Simulation summary

crystal & functional & remark & result \\
\hline
Ba$_x$Pb$_{1-x}$TiO$_3$ (x = 0.5)/KTaO$_3$ on a (001) NdScO$_3$ substrate & a dielectric-dependent hybrid with spin–orbit coupling & - & hole barrier from the first layer into the second 0.847 eV; calculated first layer's gap 2.615 eV; calculated second layer's gap 3.717 eV \\
largely disordered Al$_3$Ru/Al$_2$O$_3$ stack, with 4.5 O/nm² at the interface & r²SCAN & a learned potential made the glass & work function of the parted electrode 4.782 eV \\
fcc Pb(110) contact on orthorhombic Si$_2$N$_2$O(110) & r2SCAN+rVV10 with HSE06 band edges & this method failed a lab check: a barrier's change between two metals on one substrate & electron barrier 4.22 eV; hole barrier 2.43 eV \\
Sc$_2$Si$_2$O$_7$(111)–La(111) interface & r2SCAN+rVV10 with HSE06 band edges & - & electron barrier 1.21 eV \\
cubic GaSb(110) on cubic Dy$_2$O$_3$(110) & r2SCAN+rVV10 with HSE06 band edges & 4f levels left out & valence offset (film less substrate) 2.64 eV; conduction offset (film less substrate) -2.23 eV \\
trigonal HfS$_2$(0001) covered by tetragonal ZrSiSe(001) & r2SCAN+rVV10 & this method failed a lab check: work of separation & work of separation 0.28 J/m² \\
monoclinic Bi$_2$O$_3$(010) covered by trigonal Sb$_2$Te(0001) & r2SCAN+rVV10 & - & shortest distance across 2.10 Å; interface dipole 1.06 eV \\
orthorhombic SiSe$_2$(010) covered by Heusler Co$_2$MnGe(110) & r2SCAN+rVV10 & this method failed a lab check: work of separation & work of separation 0.64 J/m² \\
cubic CuI(110) on tetragonal InGaAs$_2$(100) [zincblende (110)], lattice match 3 & r2SCAN+rVV10 with HSE06 band edges & this method missed its lab check & valence offset (film less substrate) 0.27 eV; conduction offset (film less substrate) 2.26 eV \\
Fm-3m NdN(100) on P63/mmc Li3As(0001) & r2SCAN+rVV10 with HSE06 band edges & 4f levels left out & valence offset (film less substrate) -0.37 eV; conduction offset (film less substrate) -0.95 eV \\
Cmcm TlI(010) on F-43m ZnS(110) & r2SCAN+rVV10 & - & work of separation 0.34 J/m²; shortest distance across 2.85 Å; interface dipole -0.87 eV \\
crystalline HfZrN$_2$/ZrO$_2$ stack, with 2 O/nm² at the interface & r²SCAN & a learned potential made the glass & work function of the parted electrode 4.644 eV; unrelaxed work of separation 4.552 J/m² \\